We ran r2SCAN meta-GGA on monoclinic S3Y2 (space group C2/m, monoclinic) (on the lattice of Sc2S3) and found that its lowest optical phonon at the zone centre (negative if imaginary) is 103.3 cm⁻¹. We ran B3PW91 on orthorhombic BrI2La (space group Cmcm, orthorhombic) (-3% biaxial strain in the (010) plane) and found that its calculated smallest direct gap is 3.511 eV.